Computed values

Crystal & Symmetry & System & Theory & Result \\
\hline
AlB2-type hafnium diboride & - & - & DFT-PBEsol & density of states N(E) averaged over approximately E$_{F}$ ± 0.2 eV 0.092 states/eV per atom \\
Co$_{3}$NiGeSi$_{3}$ & R3 & biaxially strained by -2% in the (0001) plane & DFT-PBE & density of states N(E) averaged over approximately E$_{F}$ ± 0.2 eV 0.405 states/eV per atom \\
VTaSi$_{4}$ & Amm2 & - & DFT-r2SCAN & density of states N(E) averaged over approximately E$_{F}$ ± 0.2 eV 0.482 states/eV per atom \\
TiMoSeS & P3m1 & under uniaxial strain of -0.75% in the [11$\bar{2}$0] direction & DFT (LDA) & density of states N(E) averaged over approximately E$_{F}$ ± 0.2 eV 0.657 states/eV per atom; Fermi velocity averaged over the Fermi surface 3.941 10⁵ m/s; E$_{strain}$ 0.515 meV atom⁻¹; uniaxial tensile stress (negative in compression) -1.503 GPa \\
RuWCrN$_{3}$ & P3m1 & - & LDA (VWN) & density of states N(E) averaged over approximately E$_{F}$ ± 0.2 eV 0.575 states/eV per atom \\
Hf$_{2}$Nb$_{2}$VC$_{5}$ & R3m & at 4.5 gigapascals & DFT-PBE & density of states N(E) averaged over approximately E$_{F}$ ± 0.2 eV 0.337 states/eV per atom \\
Ti$_{3}$Co$_{3}$GeSi$_{2}$ & P$\bar{6}$2m & - & SCAN & density of states N(E) averaged over approximately E$_{F}$ ± 0.2 eV 0.673 states/eV per atom \\
PbHgF$_{3}$ & R3c & - & DFT-r2SCAN & density of states N(E) averaged over approximately E$_{F}$ ± 0.2 eV 0.543 states/eV per atom \\
TaNbMoC$_{3}$ & Imm2 & - & DFT-PBEsol & density of states N(E) averaged over approximately E$_{F}$ ± 0.2 eV 0.410 states/eV per atom; polarization-averaged intraband plasma energy 5.761 eV; mean ρ$_{0}$ × λ over crystal directions 9.525 10⁻¹⁶ Ω m² \\
TiNbSi2 & Cmmm & +1.2% biaxial strain in the (001) plane & PBE+SOC & density of states N(E) averaged over approximately E$_{F}$ ± 0.2 eV 0.515 states/eV per atom \\
MoRu$_{3}$ & Imm2 & under uniaxial strain of +0.75% in the [001] direction & DFT-PBEsol & density of states N(E) averaged over approximately E$_{F}$ ± 0.2 eV 0.846 states/eV per atom; Fermi velocity averaged over the Fermi surface 4.948 10⁵ m/s; E$_{strain}$ 1.027 meV atom⁻¹; uniaxial tensile stress (negative in compression) 3.309 GPa \\
Co$_{2}$PdMn & P2$_{1}$/m & - & DFT-r2SCAN & density of states N(E) averaged over approximately E$_{F}$ ± 0.2 eV 0.838 states/eV per atom; near-E$_{F}$ spin polarization -52.83 %; maximum local spin moment 3.097 μ_B \\